At the r2SCAN level, the NTa(10-10) surface [P6_3/mmc, No. 194] shows a γ_surf of 2.52 J/m².